Compound; Case; Functional; Remark; Quadrupole coupling C_Q of ¹⁷O [MHz]
a-InGaZnO4 (cooling rate 3 K/ps); "O atom (bonded to 1 In and 2 Zn; 3.59 Å from the defect) at an O vacancy holding two H (charge 0; as two H on metals; the missing O was bonded to 3 Ga; nearest metals Ga at 1.6 Å, Ga at 2.1 Å, Ga at 2.8 Å, Ga at 2.9 Å and Zn at 3.3 Å)"; LAK on r²SCAN geometries; "such values missed their lab check; a learned potential made the glass; includes a lasting rearrangement of the glass"; 3.69